DFT results

cubic copper (Cu) (space group Fm-3m), substitutional-interstitial Mo-O pair (Mo on the Cu site), periodic simulation cell of 108 sites; RPBE on rescaled r2SCAN geometries (remark: not checked against measurements); binding energy of the lowest-energy configuration found (positive = attractive): 0.728 eV